Computed values

Ca3LaNi8 (space group R3m), neutral Ni vacancy (site 2 of 4), 36-atom cell, from the pure elements by optPBE-vdW (remark: doubtful: it includes the strain energy of another functional's geometry) -> ΔE_f 1.49 eV
Sc4CSe3 (space group Cmmm) by BLYP -> formation energy from the elements -1.44 eV per atom
HfSe3 (hafnium triselenide) (space group P2_1/m, monoclinic) by TASK -> computed max. energy gap near E_F 0.833 eV, computed E_LUMO − E_HOMO 0.833 eV; vs measured: optical gap = 1.02 eV (ZrSe3 type, diffuse reflectance spectroscopy)
HfS2SnTe2 (space group P-3m1, trigonal), Sn_{Hf}⁰ defect, supercell of 24 atoms by HSE12s -> density of electronic states g(E) within roughly 0.4 eV on either side of the Fermi level 0.172 states/eV per atom